Calculated properties

1. amorphous In-Ga-Zn-O (In:Ga:Zn = 5:1:3), O atom (bonded to 3 In and 1 Zn; 3.12 Å from the defect) at interstitial H (charge -1; as a hydroxyl; nearest metals Zn at 2.3 Å, In at 2.6 Å, Ga at 2.8 Å, In at 2.9 Å and Zn at 3.0 Å): r²SCAN (remark: such values missed their lab check; a learned potential made the glass; it may ionize in a larger cell; metals trap two of the electrons, and in HSE06 such forms are almost never as stable as charge +1) ¹⁷O quadrupolar coupling constant C_Q -2.00 MHz, quadrupolar asymmetry 0.79